Calculated properties

| compound | symmetry | case | functional | remark | calculated band gap [eV] | experiment |
|---|---|---|---|---|---|---|
| Co4PtNi | P6/mmm | (11-20) surface, 8.0 Å film | HSE06 | - | 0.0 | - |
| orthorhombic Co4Ge4Nb2Zr | Immm | - | HISS | - | 0.0 | - |
| rhombohedral Cd3STe3Zn | R3m | - | PBEsol | - | 0.3 | - |
| cubic aluminium orthovanadate | Fd-3m | - | TM | doubtful: the cells may differ in a second way, such as a distortion that only some of them made, so their differences needn't come from the stated change | 2.9 | - |
| Ag8Al3 | C2/m | (001) surface, 10.1 Å film | HSE06 | - | 0.0 | - |
| rhombohedral HgK4P2 | R-3m | (11-20) surface, 8.4 Å thin film | PBE0@PBE | - | 1.6 | - |
| hexagonal thallous arsenate | P63 | - | HSE06 | - | 3.5 | - |
| Sn2Se3 | R-3c | (0001) surface, 6.5 Å film | HSE06 | - | 1.1 | - |
| pyrochlore In2Ir2O7 | - | - | PBEsol | - | 0.0 | - |
| tetragonal P2ScTi2Zr | I4mm | (100) surface, 5.5 Å thin film | HSE12s | - | 0.0 | - |
| BaCo2Si2 | - | slab cut parallel to the (101) plane, film thickness ~11 Å, plane indexed on the ordered lattice | PBEsol | - | 0.0 | - |
| monoclinic Al2Ca3Ga4 | C2/m | (010) surface, 8.8 Å thin film | HSEsol | - | 0.0 | - |
| CuI2Br | P21/m | (010) surface, 11.9 Å film | PBEsol+D3 | doubtful: a missing or small moment may come from starting with too little spin, or none | 0.0 | - |
| tetragonal MgPd2Zr | P4/mmm | (110) surface, 6.8 Å thin film | HSE06 | - | 0.0 | - |
| cubic ordered In0.25Ga0.75Sb | Pm-3m | - | PBEsol | - | 0.0 | In0.25Ga0.75Sb (alloy, F-43m): band gap 0.5 eV (polycrystal, 300 K, electrical and optical) |
| monoclinic PdTe4V | Cm | isolated sheet, layer count 2 | optB86b-vdW | - | 0.0 | - |
| rhombohedral AuNSr2 | R-3m | (11-20) surface, 3.8 Å thin film | vdW-DF2 | - | 0.6 | - |
| cubic BNbO4 | F-43m | - | HISS+SOC | - | 7.0 | - |
| rhombohedral Mo6Nb | R-3 | (10-10) surface, 3.4 Å thin film | HSE12s | - | 0.0 | - |
| NbAuAl | P-6m2 | - | HSE12s | - | 0.0 | - |
| PtTeSe4 | P-1 | sheet, 1 layer | HSE06+D3(BJ) | - | 1.1 | - |
| rhombohedral AsCdGaSe | R3m | - | LDA | - | 0.0 | - |
| monoclinic As3B2In2Sb | Cm | (010) surface, 9.3 Å thin film | HSE06 | - | 0.8 | - |
| MnBeSe2 | P-4m2 | - | HSE06 | - | 2.0 | - |